DFT (PBEsol) predicts that Cu self-diffusion in bulk fcc Cu (remark: the same calculation in r2SCAN missed its lab check) has an activation energy including any defect formation of 2.07 eV.